Simulation summary

L10 TiAl(101) / 7 atomic planes of N-terminated rock-salt TiN(111) / L10 TiAl(101) junction, bottom → top, 2:4:2 in-plane cells, strain ε_max = 4%, 0° between close-packed rows, aligned leads
functional: r2SCAN
remark: an idealized interface
out-of-plane separation Δz between the adjoining surfaces of TiN and the upper TiAl: 1.19 angstrom
min. N-Al interatomic distance, TiN/TiAl (top interface): 2.00 angstrom
min. N-Ti interatomic distance, TiN/TiAl (top interface): 2.05 angstrom
min. Ti-Al interatomic distance, TiN/TiAl (top interface): 2.96 angstrom
shortest Ti-Ti distance (between the TiN and the upper TiAl): 2.95 Å

bcc Mo(110) / Mo-terminated A15 Mo3Al(001) junction, bottom → top, 14:4 surface cells, ε_max = 2.3%, close-packed rows ∥
functional: r2SCAN
remark: an idealized interface; the two crystals' first layers interlock; a lower structure may exist
d_int between the lower Mo and the upper Mo₃Al: 0.45 angstrom

fcc Rh(111) / Ti-terminated C49 TiSi2(010) junction, from bottom to top, interface supercell of 12:6 surface cells, strain no more than 1.8%, close-packed rows 14° off those of the crystal before
functional: r2SCAN
remark: an idealized interface
d_int between the lower Rh and the upper TiSi₂: 2.06 angstrom
shortest cross-interface Rh-Si distance, bottom Rh to top TiSi₂: 2.40 angstrom
shortest cross-interface Rh-Ti distance, bottom Rh to top TiSi₂: 2.34 angstrom